DFT results

HSE06 gives wurtzite GaN with Sr on 12.5% of the cation sites and Zr on 12.5% of the cation sites (stress-free, one quasi-random Ga36Sr6Zr6N48 cell) (remark: the same calculation in r2SCAN+rVV10 missed its lab check) an optical permittivity perpendicular to c of 5.56 and an optical permittivity along c of 5.66.

PBEsol gives Si-substituted wurtzite Al₀.₇₅Sc₀.₂₅N (cation-site fraction 12.5%) with compensating cation vacancies (cation-site fraction 4.17%) (stress-free, one quasi-random Al28Sc12Si6N48 cell) (remark: the same calculation in r2SCAN+rVV10 missed its lab check) an optical permittivity perpendicular to c of 5.28 and an optical permittivity along c of 5.51.

HSE06 gives wurtzite Al0.75Sc0.25N with Mg on 4.17% of the cation sites and Si on 4.17% of the cation sites (stress-free, one quasi-random Al32Sc12Si2Mg2N48 cell) (remark: the same calculation in r2SCAN+rVV10 missed its lab check) an optical permittivity perpendicular to c of 4.60 and an optical permittivity along c of 4.80.

r2SCAN gives wurtzite AlN with La on 16.7% of the cation sites ((0001) film at +2% biaxial strain, one quasi-random Al40La8N48 cell) (remark: the same calculation in r2SCAN+rVV10 missed its lab check) an optical permittivity perpendicular to c of 5.13 and an optical permittivity along c of 5.20.

LDA gives wurtzite AlN alloyed with Be and Ti at 25% and 25% of the cation sites, respectively (stress-free, one quasi-random Al24Be12Ti12N48 cell) (remark: the same calculation in r2SCAN+rVV10 missed its lab check) an optical permittivity perpendicular to c of 6.07 and an optical permittivity along c of 6.59.

LDA gives wurtzite AlN alloyed with B and La at 8.33% and 8.33% of the cation sites, respectively (stress-free, one quasi-random Al40B4La4N48 cell) (remark: the same calculation in r2SCAN+rVV10 missed its lab check) an optical permittivity perpendicular to c of 5.19 and an optical permittivity along c of 5.26.

PBEsol predicts that wurtzite ZnO containing 33.3 at.% magnesium relative to total cations (stress-free, one quasi-random Zn32Mg16O48 cell) (remark: the same calculation in r2SCAN+rVV10 missed its lab check) has an optical permittivity perpendicular to c of 4.10 and an optical permittivity along c of 4.19.